MS2 run on Ba3 O6 W1 (R-3, no. 148), (0001) in-plane biaxial strain of +0.8% finished: calculated band gap = 3.20 eV
LDA run on Re1 S4 W1, freestanding sheet, +1% uniaxial strain along the shortest lattice vector finished: calculated band gap = 0.00 eV
HSE06@PBE run on I2 S1 Sb2 Se1 (Pmn2_1, no. 31), shear strain of +3.6% between the [100] and [001] directions finished: calculated band gap = 2.09 eV
PBEsol run on Hg1 Li1 (P-6m2, no. 187) finished: calculated band gap = 0.00 eV
PBE0 run on Br1 Cu1 (P6_3/mmc, no. 194) finished: calculated band gap = 2.44 eV; vs measured: Br1 Cu1 (cubic, F-43m): band gap 2.94 eV (293 K)
HSEsol run on Al1 La2 O6 Sc1 (R-3, no. 148), (0001) in-plane biaxial strain of +1.6% finished: calculated band gap = 6.01 eV
revPBE run on Ni3 Pt1 Si4 (Pm, no. 6), (001) in-plane biaxial strain of -1.5% finished: calculated band gap = 0.00 eV
HSE06 run on Cs2ClBr (P4/mmm), +3.6% biaxial strain in the (001) plane, other dimensions held finished: calculated band gap = 5.65 eV